Calculated properties

HLE17 gives tetragonal Fe₆Al₂N (P4/mmm, tetragonal) a net magnetic moment of 1.50 μB per atom.